First-principles data

Formula; Symmetry; Functional; Volume [Å³ per atom]
titanium ruthenium oxide TiRuO3; P2_1/m; DFT-PBEsol; 12
Pt6Ni5Al intermetallic; C2/m; DFT-PBEsol; 13